Computed values

[SevenNet-l3i5 (machine-learned potential)] Na4BaAs2 (R-3m): isotropic shear modulus μ (Hill approximation) = 13.53 GPa, E_VRH = 34.61 GPa, elastic stiffness coefficient c11 = 47.59 GPa, elastic stiffness coefficient c12 = 20.61 GPa, elastic stiffness coefficient c13 = 15.34 GPa, elastic stiffness coefficient c33 = 39.69 GPa
[SevenNet-l3i5 (machine-learned potential)] Pb4CdSeTe4 (I4/mmm): isotropic shear modulus μ (Hill approximation) = 18.59 GPa, E_VRH = 46.70 GPa, elastic stiffness coefficient c11 = 58.98 GPa, elastic stiffness coefficient c12 = 36.32 GPa, elastic stiffness coefficient c13 = 2.45 GPa, elastic stiffness coefficient c33 = 86.51 GPa
[MACE-MPA-0 (machine-learned potential)] Ba2IrZnO6 (Fm-3m): isotropic shear modulus μ (Hill approximation) = 42.84 GPa, E_VRH = 114.2 GPa, ν (Hill average) = 0.333, polycrystalline longitudinal sound velocity = 4.780 km/s, transverse wave speed cT in a polycrystalline solid = 2.391 km/s, Debye temperature (elastic) = 331.9 K
[MACE-MPA-0 (machine-learned potential)] Zr2FeNi9 (P4/mmm): isotropic shear modulus μ (Hill approximation) = 88.81 GPa, E_VRH = 230.2 GPa, elastic stiffness coefficient c11 = 286.2 GPa, elastic stiffness coefficient c12 = 139.2 GPa, elastic stiffness coefficient c13 = 143.8 GPa, elastic stiffness coefficient c33 = 265.9 GPa
[SevenNet-0+D3(BJ) (machine-learned potential)] TaI3Br (C2/m): isotropic shear modulus μ (Hill approximation) = 9.26 GPa, E_VRH = 23.93 GPa, ν (Hill average) = 0.292
[PET-OMat-S (machine-learned potential)] V4CrMn3 (P4/mmm): isotropic shear modulus μ (Hill approximation) = 100.4 GPa, E_VRH = 261.6 GPa, elastic stiffness coefficient c11 = 418.8 GPa, elastic stiffness coefficient c12 = 120.8 GPa, elastic stiffness coefficient c13 = 120.7 GPa, elastic stiffness coefficient c33 = 421.8 GPa
[PET-OMat-S (machine-learned potential)] RbVS2O8 (C2/m): isotropic shear modulus μ (Hill approximation) = 19.49 GPa, E_VRH = 48.69 GPa, ν (Hill average) = 0.249, polycrystalline longitudinal sound velocity = 4.458 km/s, transverse wave speed cT in a polycrystalline solid = 2.576 km/s, Debye temperature (elastic) = 341.6 K
[PET-OMAD-S (machine-learned potential)] Hf2GaC (R3m): isotropic shear modulus μ (Hill approximation) = 82.22 GPa, E_VRH = 203.7 GPa, elastic stiffness coefficient c11 = 251.5 GPa, elastic stiffness coefficient c12 = 73.68 GPa, elastic stiffness coefficient c13 = 75.26 GPa, elastic stiffness coefficient c33 = 220.0 GPa
[MACE-MPA-0 (machine-learned potential)] FeCo3Pd3 (R3m): isotropic shear modulus μ (Hill approximation) = 75.57 GPa, E_VRH = 197.4 GPa, elastic stiffness coefficient c11 = 284.6 GPa, elastic stiffness coefficient c12 = 119.3 GPa, elastic stiffness coefficient c13 = 98.01 GPa, elastic stiffness coefficient c33 = 328.7 GPa
[N12] RbKTe5 (Cm): isotropic shear modulus μ (Hill approximation) = 6.76 GPa, E_VRH = 17.50 GPa, ν (Hill average) = 0.293, polycrystalline longitudinal sound velocity = 2.223 km/s, transverse wave speed cT in a polycrystalline solid = 1.202 km/s
[EAM (force field)] Cu4Ni (I4/mmm): isotropic shear modulus μ (Hill approximation) = 57.44 GPa, E_VRH = 150.7 GPa, elastic stiffness coefficient c11 = 236.2 GPa, elastic stiffness coefficient c12 = 57.19 GPa, elastic stiffness coefficient c13 = 111.3 GPa, elastic stiffness coefficient c33 = 168.8 GPa
[BEEF-vdW] CaZrWO6 (P312): isotropic shear modulus μ (Hill approximation) = 46.87 GPa, E_VRH = 121.0 GPa, elastic stiffness coefficient c11 = 232.2 GPa, elastic stiffness coefficient c12 = 115.5 GPa, elastic stiffness coefficient c13 = 47.20 GPa